{"formula": "GaTi4C2", "sg": "P63/mmc", "xc": "r²SCAN", "volume per atom [Å³/atom]": 13}
{"formula": "PtZn4Cd11Te16", "sg": "I-42m", "xc": "HSEsol", "volume per atom [Å³/atom]": 32}